r²SCAN run on ScC [Pnma], dilute Se solute finished: heat of solution of Se on C's site = 0.16 eV, heat of solution of Se on C's site at saturation = 3.61 eV, change of volume by one atom of Se on C's site = 13.4 Å³
r²SCAN run on HfTa₂C₂ [Immm], dilute Se solute finished: heat of solution of Se on C's site = 2.18 eV, heat of solution of Se on C's site at saturation = 4.65 eV, change of volume by one atom of Se on C's site = 13.2 Å³
r²SCAN run on Ta₂VC₂ [R3̄m], dilute Se solute finished: heat of solution of Se on C's site = 2.73 eV, heat of solution of Se on C's site at saturation = 4.32 eV, change of volume by one atom of Se on C's site = 12.5 Å³